crystal  system  method  remark  log10 γ (reaction probability per gas-phase collision with the surface, no blocking by the layer, 300 °C)
elementary step Al(CH₃)₃* → Al(CH₃)₂* + CH₃* on Ru(0001) in the presence of 5.9 preadsorbed CH₃ per nm²  1.02 nm² surface supercell  harmonic transition-state theory on RPBE//rev-vdW-DF2  the layer rearranges into a higher form than its reference, and a lower one may exist; may be too fast, as any rise to the separated fragments isn't counted  -13.9
reaction Mo(PhEt)2* → Mo(cyclo[C(CHCH3)CHCHCHCHCH])(PhEt)* + H* on Mo(110) precovered with 9.1 H per nm²  1.75 nm² cell, PhEt: ethylbenzene  harmonic transition-state theory on rev-vdW-DF2  this method missed its lab check on clean surfaces' barriers; any barrier to entering the layer is left out; may be too fast, as any rise to the separated fragments isn't counted  0.0